Relaxed structures from a DFT study of F at the Σ11 (332)[1-10] symmetric tilt grain boundary in fcc Cu

They can include metastable forms and reference structures, such as a clean host or a free molecule. Learned potentials proposed many of the starting structures, and made any amorphous part.

A periodic cell (248 Cu and 1 F atoms), relaxed in r2SCAN with the first 40 atoms held:
249
Lattice="10.1135 0 0 5.0567 11.8591 0 0 0 24.1077" pbc="T T T"
Cu 1.264 0.145 0.593
Cu 3.793 0.145 0.593
Cu 6.321 0.145 0.593
Cu 8.849 0.145 0.593
Cu 2.528 2.314 0.646
Cu 5.057 2.314 0.646
Cu 7.585 2.314 0.646
Cu 10.113 2.314 0.646
Cu 3.793 4.415 1.07
Cu 6.321 4.415 1.07
Cu 8.849 4.415 1.07
Cu 11.377 4.415 1.07
Cu 5.057 6.715 1.414
Cu 7.585 6.715 1.414
Cu 10.113 6.715 1.414
Cu 12.641 6.715 1.414
Cu 6.321 8.959 1.498
Cu 8.849 8.959 1.498
Cu 11.377 8.959 1.498
Cu 13.906 8.959 1.498
Cu 3.793 3.03 22.609
Cu 6.321 3.03 22.609
Cu 8.849 3.03 22.609
Cu 11.377 3.03 22.609
Cu 2.528 0.786 22.694
Cu 5.057 0.786 22.694
Cu 7.585 0.786 22.694
Cu 10.113 0.786 22.694
Cu 6.321 10.344 23.037
Cu 8.849 10.344 23.037
Cu 11.377 10.344 23.037
Cu 13.906 10.344 23.037
Cu 3.793 6.074 23.515
Cu 6.321 6.074 23.515
Cu 8.849 6.074 23.515
Cu 11.377 6.074 23.515
Cu 5.057 8.244 23.462
Cu 7.585 8.244 23.462
Cu 10.113 8.244 23.462
Cu 12.641 8.244 23.462
Cu 5.055 10.938 2.35
Cu 7.586 10.938 2.35
Cu 10.114 10.94 2.358
Cu 12.64 10.94 2.358
Cu 1.264 1.298 2.687
Cu 3.794 1.296 2.691
Cu 6.32 1.293 2.697
Cu 8.846 1.295 2.691
Cu 2.528 3.437 2.974
Cu 5.057 3.434 2.976
Cu 7.582 3.434 2.977
Cu 10.111 3.436 2.974
Cu 3.792 5.634 3.287
Cu 6.321 5.633 3.284
Cu 8.849 5.634 3.286
Cu 11.377 5.637 3.289
Cu 5.054 7.859 3.572
Cu 7.587 7.858 3.572
Cu 10.114 7.865 3.575
Cu 12.641 7.865 3.576
Cu 6.319 9.903 4.154
Cu 8.847 9.915 4.171
Cu 11.376 9.917 4.176
Cu 13.904 9.915 4.171
Cu 2.527 0.203 4.587
Cu 5.054 0.205 4.611
Cu 7.582 0.205 4.611
Cu 10.109 0.203 4.587
Cu 1.262 2.386 4.898
Cu 3.792 2.385 4.905
Cu 6.318 2.383 4.915
Cu 8.845 2.385 4.904
Cu 2.528 4.566 5.194
Cu 5.059 4.565 5.193
Cu 7.582 4.564 5.193
Cu 10.113 4.566 5.194
Cu 6.322 6.747 5.502
Cu 3.79 6.751 5.504
Cu 8.852 6.75 5.504
Cu 11.378 6.758 5.509
Cu 5.051 8.851 6
Cu 7.589 8.851 5.999
Cu 10.114 8.869 6.013
Cu 12.64 8.869 6.013
Cu 6.32 10.942 6.463
Cu 8.844 10.969 6.521
Cu 11.376 10.975 6.531
Cu 13.908 10.97 6.521
Cu 2.531 1.303 6.801
Cu 5.056 1.308 6.838
Cu 7.586 1.308 6.837
Cu 10.111 1.303 6.8
Cu 3.801 3.495 7.109
Cu 6.324 3.495 7.124
Cu 8.846 3.495 7.109
Cu 11.38 3.492 7.104
Cu 2.529 5.667 7.42
Cu 5.059 5.664 7.421
Cu 7.587 5.663 7.421
Cu 10.118 5.667 7.419
Cu 3.784 7.806 7.842
Cu 6.321 7.802 7.828
Cu 8.858 7.805 7.841
Cu 11.378 7.819 7.851
Cu 5.051 9.827 8.447
Cu 7.588 9.827 8.446
Cu 10.11 9.864 8.472
Cu 12.642 9.864 8.472
Cu 1.263 0.149 8.62
Cu 3.784 0.232 8.736
Cu 8.855 0.232 8.736
Cu 6.32 0.245 8.752
Cu 10.104 2.45 9.007
Cu 2.543 2.452 9.005
Cu 5.065 2.462 9.052
Cu 7.582 2.461 9.052
Cu 3.808 4.608 9.336
Cu 8.836 4.608 9.335
Cu 11.378 4.592 9.333
Cu 6.322 4.598 9.359
Cu 5.057 6.813 9.66
Cu 7.58 6.813 9.659
Cu 10.117 6.802 9.67
Cu 12.635 6.803 9.672
Cu 3.78 8.755 10.58
Cu 6.317 8.758 10.582
Cu 8.854 8.752 10.583
Cu 11.373 8.778 10.57
Cu 5.03 10.965 10.612
Cu 7.608 10.96 10.612
Cu 10.117 11.024 10.633
Cu 12.633 11.024 10.633
Cu 1.273 1.21 10.673
Cu 3.83 1.46 10.917
Cu 8.822 1.458 10.917
Cu 6.325 1.486 10.966
Cu 2.652 3.661 11.301
Cu 9.989 3.662 11.3
Cu 5.078 3.584 11.444
Cu 7.565 3.584 11.444
Cu 3.805 5.798 11.462
Cu 6.319 5.783 11.456
Cu 8.833 5.797 11.461
Cu 11.376 5.756 11.464
F 1.264 2.42 12.234
Cu 6.316 11.636 12.617
Cu 8.835 11.699 12.626
Cu 11.374 11.696 12.634
Cu 13.912 11.697 12.626
Cu 5.046 9.517 12.706
Cu 7.589 9.517 12.708
Cu 10.115 9.531 12.706
Cu 12.635 9.53 12.705
Cu 3.787 7.439 13.141
Cu 6.316 7.433 13.136
Cu 8.845 7.439 13.139
Cu 11.373 7.428 13.125
Cu 2.539 5.167 13.495
Cu 5.059 5.162 13.483
Cu 7.578 5.161 13.483
Cu 10.099 5.166 13.496
Cu 6.32 2.927 13.61
Cu 3.814 2.958 13.68
Cu 8.825 2.958 13.68
Cu 11.374 3.031 14.097
Cu 2.529 0.87 14.44
Cu 5.048 0.912 14.393
Cu 7.589 0.913 14.393
Cu 10.107 0.871 14.439
Cu 8.851 10.553 14.747
Cu 11.375 10.563 14.75
Cu 13.899 10.552 14.747
Cu 6.318 10.552 14.756
Cu 10.115 8.418 15.045
Cu 12.635 8.417 15.045
Cu 5.055 8.419 15.05
Cu 7.582 8.42 15.051
Cu 3.803 6.241 15.381
Cu 6.318 6.233 15.374
Cu 8.834 6.242 15.381
Cu 11.375 6.228 15.373
Cu 5.068 4.025 15.684
Cu 7.571 4.026 15.685
Cu 2.567 4.076 15.781
Cu 10.072 4.077 15.782
Cu 3.787 1.949 16.229
Cu 6.32 1.94 16.22
Cu 8.852 1.95 16.229
Cu 1.263 1.927 16.295
Cu 5.056 11.637 16.682
Cu 7.587 11.637 16.683
Cu 10.112 11.652 16.659
Cu 12.644 11.652 16.659
Cu 6.321 9.466 16.982
Cu 8.852 9.467 16.976
Cu 11.378 9.469 16.975
Cu 13.904 9.467 16.976
Cu 5.059 7.296 17.289
Cu 7.58 7.296 17.289
Cu 10.112 7.289 17.282
Cu 12.641 7.288 17.282
Cu 3.808 5.119 17.639
Cu 6.32 5.11 17.614
Cu 8.832 5.12 17.64
Cu 11.377 5.122 17.653
Cu 2.533 2.984 18.115
Cu 5.056 2.979 18.081
Cu 7.583 2.979 18.081
Cu 10.107 2.984 18.115
Cu 1.263 0.865 18.604
Cu 3.791 0.869 18.584
Cu 6.319 0.869 18.58
Cu 8.847 0.869 18.584
Cu 5.055 10.532 18.904
Cu 7.585 10.532 18.904
Cu 10.113 10.538 18.892
Cu 12.64 10.539 18.892
Cu 3.788 8.357 19.197
Cu 6.318 8.359 19.203
Cu 8.848 8.356 19.197
Cu 11.375 8.356 19.196
Cu 5.058 6.184 19.528
Cu 7.578 6.184 19.527
Cu 10.107 6.183 19.532
Cu 12.642 6.183 19.532
Cu 3.797 4.015 19.944
Cu 6.319 4.014 19.928
Cu 8.842 4.015 19.943
Cu 11.376 4.015 19.951
Cu 2.529 1.958 20.538
Cu 5.056 1.958 20.529
Cu 7.582 1.958 20.529
Cu 10.11 1.958 20.537
Cu 6.321 11.586 20.817
Cu 8.85 11.59 20.809
Cu 11.378 11.59 20.808
Cu 13.906 11.59 20.809
Cu 5.054 9.392 21.127
Cu 7.585 9.391 21.127
Cu 10.113 9.394 21.122
Cu 12.64 9.395 21.122
Cu 3.793 7.254 21.426
Cu 6.32 7.254 21.427
Cu 8.847 7.254 21.427
Cu 11.376 7.254 21.426
Cu 2.53 5.021 21.759
Cu 5.059 5.021 21.755
Cu 7.581 5.022 21.755
Cu 10.111 5.022 21.759

A periodic cell (247 Cu and 1 F atoms), relaxed in r2SCAN with the first 40 atoms held:
248
Lattice="10.1135 0 0 5.0567 11.8591 0 0 0 24.1077" pbc="T T T"
Cu 1.264 0.145 0.593
Cu 3.793 0.145 0.593
Cu 6.321 0.145 0.593
Cu 8.849 0.145 0.593
Cu 2.528 2.314 0.646
Cu 5.057 2.314 0.646
Cu 7.585 2.314 0.646
Cu 10.113 2.314 0.646
Cu 3.793 4.415 1.07
Cu 6.321 4.415 1.07
Cu 8.849 4.415 1.07
Cu 11.377 4.415 1.07
Cu 5.057 6.715 1.414
Cu 7.585 6.715 1.414
Cu 10.113 6.715 1.414
Cu 12.641 6.715 1.414
Cu 6.321 8.959 1.498
Cu 8.849 8.959 1.498
Cu 11.377 8.959 1.498
Cu 13.906 8.959 1.498
Cu 3.793 3.03 22.609
Cu 6.321 3.03 22.609
Cu 8.849 3.03 22.609
Cu 11.377 3.03 22.609
Cu 2.528 0.786 22.694
Cu 5.057 0.786 22.694
Cu 7.585 0.786 22.694
Cu 10.113 0.786 22.694
Cu 6.321 10.344 23.037
Cu 8.849 10.344 23.037
Cu 11.377 10.344 23.037
Cu 13.906 10.344 23.037
Cu 3.793 6.074 23.515
Cu 6.321 6.074 23.515
Cu 8.849 6.074 23.515
Cu 11.377 6.074 23.515
Cu 5.057 8.244 23.462
Cu 7.585 8.244 23.462
Cu 10.113 8.244 23.462
Cu 12.641 8.244 23.462
Cu 5.057 10.946 2.365
Cu 7.585 10.945 2.364
Cu 10.114 10.946 2.362
Cu 12.642 10.946 2.364
Cu 1.262 1.31 2.695
Cu 3.791 1.309 2.694
Cu 6.321 1.309 2.694
Cu 8.85 1.31 2.695
Cu 2.527 3.453 2.984
Cu 5.056 3.451 2.983
Cu 7.584 3.453 2.985
Cu 10.112 3.454 2.986
Cu 3.792 5.652 3.295
Cu 6.319 5.652 3.295
Cu 8.848 5.654 3.3
Cu 11.376 5.654 3.301
Cu 5.056 7.885 3.574
Cu 7.587 7.883 3.581
Cu 10.113 7.883 3.585
Cu 12.639 7.882 3.582
Cu 6.321 9.935 4.188
Cu 8.851 9.935 4.189
Cu 11.375 9.936 4.188
Cu 13.904 9.936 4.187
Cu 2.525 0.234 4.607
Cu 5.056 0.235 4.606
Cu 7.588 0.235 4.607
Cu 10.113 0.23 4.614
Cu 1.262 2.414 4.917
Cu 3.791 2.412 4.916
Cu 6.32 2.412 4.917
Cu 8.849 2.414 4.918
Cu 2.528 4.596 5.211
Cu 5.056 4.593 5.209
Cu 7.583 4.596 5.211
Cu 10.112 4.597 5.215
Cu 3.792 6.785 5.516
Cu 6.322 6.786 5.516
Cu 8.853 6.787 5.531
Cu 11.373 6.787 5.532
Cu 5.056 8.896 6.026
Cu 7.59 8.897 6.029
Cu 10.114 8.9 6.043
Cu 12.637 8.896 6.029
Cu 6.322 11.009 6.532
Cu 8.845 11.024 6.518
Cu 11.382 11.023 6.519
Cu 13.905 11.009 6.532
Cu 2.525 1.347 6.839
Cu 5.057 1.347 6.838
Cu 7.588 1.346 6.839
Cu 10.114 1.345 6.84
Cu 3.793 3.527 7.132
Cu 6.321 3.527 7.133
Cu 8.851 3.527 7.131
Cu 11.377 3.527 7.13
Cu 2.517 5.709 7.441
Cu 5.056 5.707 7.434
Cu 7.596 5.708 7.442
Cu 10.113 5.712 7.471
Cu 8.866 7.842 7.892
Cu 11.36 7.841 7.891
Cu 3.789 7.863 7.861
Cu 6.323 7.864 7.86
Cu 10.112 9.94 8.436
Cu 5.056 9.917 8.471
Cu 7.591 9.912 8.461
Cu 12.634 9.913 8.461
Cu 1.261 0.286 8.753
Cu 3.79 0.292 8.752
Cu 6.319 0.292 8.752
Cu 8.849 0.287 8.753
Cu 2.531 2.475 9.067
Cu 5.056 2.487 9.073
Cu 7.58 2.474 9.067
Cu 10.112 2.482 9.069
Cu 8.841 4.614 9.342
Cu 11.38 4.615 9.341
Cu 3.789 4.627 9.354
Cu 6.319 4.627 9.354
Cu 7.544 6.836 9.665
Cu 12.676 6.835 9.665
Cu 5.053 6.852 9.686
F 10.117 7.254 10.462
Cu 8.797 8.921 10.499
Cu 11.423 8.926 10.494
Cu 3.795 8.837 10.553
Cu 6.31 8.836 10.555
Cu 5.053 11.084 10.638
Cu 7.576 11.085 10.635
Cu 10.11 11.098 10.633
Cu 12.645 11.088 10.635
Cu 1.265 1.517 10.991
Cu 3.79 1.525 10.995
Cu 6.325 1.526 10.997
Cu 8.849 1.518 10.991
Cu 2.521 3.629 11.396
Cu 5.056 3.623 11.406
Cu 7.59 3.63 11.395
Cu 10.112 3.63 11.386
Cu 8.824 5.787 11.436
Cu 11.399 5.782 11.438
Cu 3.794 5.793 11.459
Cu 6.314 5.795 11.459
Cu 6.319 11.707 12.646
Cu 8.847 11.706 12.644
Cu 11.373 11.706 12.644
Cu 13.901 11.708 12.646
Cu 5.052 9.544 12.698
Cu 7.591 9.531 12.697
Cu 10.11 9.538 12.714
Cu 12.628 9.532 12.696
Cu 3.787 7.446 13.126
Cu 6.314 7.446 13.127
Cu 8.831 7.423 13.179
Cu 11.384 7.421 13.18
Cu 1.26 2.899 13.539
Cu 3.79 2.902 13.539
Cu 6.322 2.901 13.538
Cu 8.851 2.898 13.537
Cu 2.519 5.147 13.459
Cu 5.053 5.144 13.465
Cu 7.586 5.148 13.457
Cu 10.109 5.153 13.45
Cu 2.527 0.915 14.412
Cu 5.055 0.916 14.411
Cu 7.582 0.915 14.412
Cu 10.111 0.914 14.412
Cu 6.318 10.553 14.75
Cu 8.844 10.555 14.755
Cu 11.376 10.555 14.755
Cu 13.903 10.553 14.75
Cu 5.053 8.409 15.04
Cu 7.573 8.413 15.055
Cu 10.109 8.411 15.051
Cu 12.646 8.413 15.055
Cu 3.788 6.205 15.349
Cu 6.32 6.206 15.349
Cu 8.847 6.195 15.365
Cu 11.374 6.195 15.366
Cu 2.528 3.972 15.62
Cu 5.057 3.973 15.627
Cu 7.585 3.971 15.618
Cu 10.114 3.97 15.618
Cu 1.264 1.922 16.237
Cu 3.792 1.922 16.237
Cu 6.32 1.922 16.238
Cu 8.848 1.922 16.238
Cu 5.056 11.632 16.666
Cu 7.583 11.633 16.668
Cu 10.112 11.631 16.668
Cu 12.642 11.632 16.668
Cu 6.317 9.453 16.978
Cu 8.847 9.451 16.977
Cu 11.377 9.451 16.977
Cu 13.907 9.453 16.978
Cu 5.055 7.266 17.263
Cu 7.584 7.266 17.269
Cu 10.112 7.266 17.271
Cu 12.64 7.266 17.27
Cu 3.792 5.072 17.57
Cu 6.321 5.072 17.57
Cu 8.85 5.067 17.576
Cu 11.377 5.068 17.577
Cu 2.528 2.963 18.078
Cu 5.056 2.962 18.08
Cu 7.584 2.962 18.078
Cu 10.112 2.961 18.078
Cu 1.261 0.853 18.589
Cu 3.79 0.853 18.588
Cu 6.318 0.853 18.588
Cu 8.847 0.853 18.589
Cu 5.055 10.521 18.899
Cu 7.583 10.52 18.897
Cu 10.112 10.519 18.898
Cu 12.64 10.52 18.897
Cu 3.79 8.336 19.189
Cu 6.318 8.336 19.189
Cu 8.847 8.337 19.191
Cu 11.375 8.336 19.191
Cu 5.055 6.155 19.492
Cu 7.584 6.154 19.493
Cu 10.112 6.154 19.495
Cu 12.64 6.154 19.494
Cu 3.792 4.004 19.921
Cu 6.32 4.003 19.921
Cu 8.848 4.001 19.923
Cu 11.376 4.002 19.923
Cu 2.527 1.951 20.529
Cu 5.055 1.951 20.53
Cu 7.583 1.951 20.529
Cu 10.112 1.951 20.53
Cu 6.321 11.579 20.812
Cu 8.849 11.579 20.811
Cu 11.377 11.579 20.811
Cu 13.905 11.579 20.812
Cu 5.056 9.378 21.122
Cu 7.584 9.378 21.122
Cu 10.113 9.378 21.124
Cu 12.642 9.378 21.122
Cu 3.793 7.234 21.41
Cu 6.321 7.234 21.411
Cu 8.85 7.234 21.411
Cu 11.378 7.234 21.411
Cu 2.529 5.016 21.744
Cu 5.057 5.016 21.744
Cu 7.585 5.015 21.744
Cu 10.113 5.015 21.745

A periodic cell (248 Cu and 1 F atoms), relaxed in r2SCAN with the first 40 atoms held:
249
Lattice="10.1135 0 0 5.0567 11.8591 0 0 0 24.1077" pbc="T T T"
Cu 1.264 0.145 0.593
Cu 3.793 0.145 0.593
Cu 6.321 0.145 0.593
Cu 8.849 0.145 0.593
Cu 2.528 2.314 0.646
Cu 5.057 2.314 0.646
Cu 7.585 2.314 0.646
Cu 10.113 2.314 0.646
Cu 3.793 4.415 1.07
Cu 6.321 4.415 1.07
Cu 8.849 4.415 1.07
Cu 11.377 4.415 1.07
Cu 5.057 6.715 1.414
Cu 7.585 6.715 1.414
Cu 10.113 6.715 1.414
Cu 12.641 6.715 1.414
Cu 6.321 8.959 1.498
Cu 8.849 8.959 1.498
Cu 11.377 8.959 1.498
Cu 13.906 8.959 1.498
Cu 3.793 3.03 22.609
Cu 6.321 3.03 22.609
Cu 8.849 3.03 22.609
Cu 11.377 3.03 22.609
Cu 2.528 0.786 22.694
Cu 5.057 0.786 22.694
Cu 7.585 0.786 22.694
Cu 10.113 0.786 22.694
Cu 6.321 10.344 23.037
Cu 8.849 10.344 23.037
Cu 11.377 10.344 23.037
Cu 13.906 10.344 23.037
Cu 3.793 6.074 23.515
Cu 6.321 6.074 23.515
Cu 8.849 6.074 23.515
Cu 11.377 6.074 23.515
Cu 5.057 8.244 23.462
Cu 7.585 8.244 23.462
Cu 10.113 8.244 23.462
Cu 12.641 8.244 23.462
Cu 10.111 10.947 2.349
Cu 12.644 10.947 2.35
Cu 5.059 10.947 2.355
Cu 7.582 10.947 2.354
Cu 1.263 1.31 2.688
Cu 3.789 1.311 2.686
Cu 6.32 1.312 2.685
Cu 8.851 1.312 2.686
Cu 2.528 3.448 2.978
Cu 5.056 3.449 2.982
Cu 7.584 3.45 2.982
Cu 10.112 3.449 2.978
Cu 3.793 5.646 3.291
Cu 6.32 5.648 3.294
Cu 8.848 5.647 3.291
Cu 11.377 5.642 3.284
Cu 5.058 7.878 3.575
Cu 7.582 7.878 3.575
Cu 10.11 7.878 3.57
Cu 12.643 7.878 3.57
Cu 6.32 9.935 4.18
Cu 8.844 9.933 4.162
Cu 11.376 9.936 4.155
Cu 13.909 9.933 4.164
Cu 2.52 0.232 4.596
Cu 5.052 0.234 4.582
Cu 7.588 0.235 4.583
Cu 10.119 0.233 4.597
Cu 1.263 2.41 4.907
Cu 3.789 2.406 4.91
Cu 6.32 2.405 4.913
Cu 8.851 2.407 4.911
Cu 2.529 4.582 5.199
Cu 5.057 4.584 5.206
Cu 7.584 4.585 5.207
Cu 10.112 4.582 5.199
Cu 3.794 6.776 5.508
Cu 6.321 6.776 5.515
Cu 8.847 6.776 5.508
Cu 11.377 6.768 5.486
Cu 5.056 8.89 6.016
Cu 7.584 8.89 6.016
Cu 10.11 8.895 5.986
Cu 12.642 8.895 5.988
Cu 6.32 10.997 6.537
Cu 8.819 11.028 6.478
Cu 11.377 11.036 6.472
Cu 13.934 11.026 6.48
Cu 2.517 1.34 6.831
Cu 5.046 1.342 6.824
Cu 7.596 1.341 6.825
Cu 10.123 1.34 6.832
Cu 3.793 3.511 7.129
Cu 6.322 3.511 7.133
Cu 8.851 3.511 7.129
Cu 11.378 3.513 7.127
Cu 2.531 5.676 7.415
Cu 5.056 5.689 7.43
Cu 7.586 5.688 7.431
Cu 10.111 5.675 7.416
Cu 3.783 7.841 7.847
Cu 6.32 7.842 7.846
Cu 8.856 7.84 7.846
Cu 11.376 7.814 7.785
Cu 10.022 9.971 8.282
Cu 12.728 9.972 8.287
Cu 5.063 9.88 8.498
Cu 7.575 9.88 8.497
Cu 3.773 0.284 8.74
Cu 6.32 0.34 8.719
Cu 8.866 0.285 8.741
Cu 1.263 0.265 8.761
Cu 2.526 2.47 9.063
Cu 5.053 2.478 9.071
Cu 7.589 2.478 9.073
Cu 10.115 2.47 9.064
Cu 3.798 4.602 9.358
Cu 6.319 4.619 9.356
Cu 8.839 4.601 9.357
Cu 11.376 4.595 9.36
Cu 10.105 6.769 9.628
Cu 12.644 6.771 9.628
Cu 5.053 6.832 9.664
Cu 7.583 6.832 9.664
F 11.371 9.656 9.891
Cu 6.317 8.798 10.591
Cu 3.812 8.723 10.692
Cu 8.821 8.723 10.693
Cu 5.065 11.043 10.655
Cu 7.574 11.042 10.655
Cu 10.032 11.176 10.666
Cu 12.722 11.178 10.664
Cu 1.266 1.506 10.979
Cu 3.782 1.521 10.997
Cu 6.323 1.522 10.996
Cu 8.864 1.522 10.997
Cu 11.374 8.162 11.197
Cu 2.529 3.613 11.409
Cu 5.054 3.627 11.407
Cu 7.586 3.627 11.408
Cu 10.111 3.614 11.409
Cu 3.786 5.808 11.459
Cu 6.318 5.801 11.455
Cu 8.851 5.807 11.46
Cu 11.376 5.762 11.491
Cu 5.059 9.554 12.739
Cu 7.575 9.554 12.74
Cu 6.319 11.732 12.662
Cu 8.834 11.72 12.677
Cu 11.376 11.705 12.659
Cu 13.916 11.721 12.677
Cu 10.099 9.557 12.816
Cu 12.649 9.556 12.815
Cu 3.774 7.447 13.145
Cu 6.317 7.442 13.137
Cu 8.86 7.447 13.145
Cu 11.374 7.325 13.348
Cu 1.263 2.881 13.542
Cu 3.797 2.881 13.542
Cu 6.32 2.894 13.542
Cu 8.842 2.88 13.54
Cu 2.537 5.104 13.491
Cu 5.054 5.146 13.464
Cu 7.582 5.146 13.464
Cu 10.099 5.103 13.49
Cu 2.526 0.919 14.444
Cu 5.058 0.914 14.436
Cu 7.58 0.914 14.437
Cu 10.113 0.919 14.444
Cu 6.318 10.561 14.77
Cu 8.837 10.565 14.794
Cu 11.375 10.562 14.796
Cu 13.912 10.564 14.794
Cu 5.055 8.408 15.056
Cu 7.582 8.408 15.056
Cu 10.101 8.41 15.116
Cu 12.649 8.409 15.116
Cu 11.375 6.147 15.441
Cu 3.785 6.201 15.36
Cu 6.318 6.202 15.355
Cu 8.851 6.2 15.36
Cu 5.055 3.969 15.627
Cu 7.586 3.968 15.627
Cu 2.53 3.948 15.652
Cu 10.11 3.948 15.652
Cu 1.263 1.912 16.269
Cu 3.796 1.916 16.262
Cu 6.319 1.923 16.257
Cu 8.844 1.915 16.263
Cu 5.059 11.631 16.694
Cu 7.58 11.631 16.695
Cu 10.112 11.631 16.695
Cu 12.641 11.631 16.695
Cu 6.32 9.448 16.987
Cu 8.842 9.451 17.005
Cu 11.377 9.452 17.014
Cu 13.912 9.45 17.005
Cu 5.055 7.261 17.273
Cu 7.583 7.261 17.273
Cu 10.11 7.255 17.304
Cu 12.642 7.255 17.304
Cu 11.378 5.047 17.621
Cu 3.791 5.065 17.58
Cu 6.321 5.067 17.574
Cu 8.85 5.066 17.58
Cu 2.53 2.952 18.102
Cu 5.056 2.962 18.093
Cu 7.583 2.962 18.093
Cu 10.11 2.952 18.102
Cu 1.261 0.848 18.611
Cu 3.792 0.849 18.605
Cu 8.846 0.849 18.605
Cu 6.319 0.852 18.604
Cu 5.058 10.516 18.914
Cu 7.582 10.516 18.914
Cu 10.111 10.517 18.918
Cu 12.642 10.517 18.918
Cu 3.793 8.331 19.204
Cu 6.319 8.331 19.195
Cu 8.845 8.331 19.204
Cu 11.376 8.331 19.21
Cu 5.056 6.15 19.498
Cu 7.583 6.15 19.498
Cu 10.111 6.147 19.514
Cu 12.641 6.147 19.515
Cu 3.791 4.001 19.933
Cu 6.319 4.003 19.93
Cu 8.848 4.001 19.933
Cu 11.377 3.993 19.946
Cu 2.529 1.947 20.539
Cu 10.11 1.947 20.54
Cu 5.056 1.951 20.537
Cu 7.582 1.951 20.537
Cu 6.321 11.575 20.822
Cu 8.849 11.576 20.821
Cu 11.378 11.577 20.821
Cu 13.906 11.576 20.821
Cu 5.058 9.374 21.13
Cu 7.584 9.374 21.13
Cu 10.112 9.374 21.132
Cu 12.643 9.374 21.132
Cu 3.795 7.232 21.417
Cu 6.322 7.231 21.413
Cu 8.848 7.231 21.416
Cu 11.378 7.232 21.421
Cu 7.584 5.015 21.75
Cu 2.53 5.013 21.756
Cu 5.057 5.015 21.75
Cu 10.112 5.013 21.756
